Calculated properties

The reaction HfI4 → HfI3* + I* on bare Pt(111) (1.07 nm² cell) was studied in r2SCAN+rVV10 (remark: its electronic state is in doubt), where its Bader atomic charge of the Pt atom taking part in the reaction, at the transition state equals -0.05 e, its Bader atomic charge of the Hf atom taking part in the reaction, at the transition state equals 1.99 e and its Bader atomic charge of the I atom taking part in the reaction, at the transition state equals 0.02 e.